First-principles data

r²SCAN predicts that tetragonal Ti2SrBaO6 (space group P4/mmm) (lattice parameters set to BaSrHf2O6 values) has an effective mass of electrons of 0.70 m0.